crystal	theory	remark	segregation energy from the energetically most favorable site in bulk molybdenum (negative if exothermic) [eV]
Nb diffusion along the Σ17 (530)[001] symmetric tilt grain boundary in bcc Mo	DFT-r2SCAN	this method missed its lab check	-0.21